DFT results

At the r²SCAN level, the (111) surface of Ba2PaVO6 (space group Fm-3m) shows an ionization potential of 2.0 eV.